Computed values

Compound	Space group	System	Theory	Result
cubic indium aluminum phosphide (InAl3P4)	P-43m, No. 215	W_{i}, ordered alloy	r²SCAN	Bader charge of the W atom in charge state +3 0.74 e; Bader charge of the W atom in charge state +2 0.44 e; Bader charge of the W atom in charge state +1 0.11 e; Bader charge of the W atom in charge state 0 -0.16 e
zinc-blende ZnS	F-43m, No. 216	W_{Zn}	r²SCAN	Bader charge of the W atom in charge state +3 1.78 e; Bader charge of the W atom in charge state +2 1.63 e; Bader charge of the W atom in charge state 0 1.17 e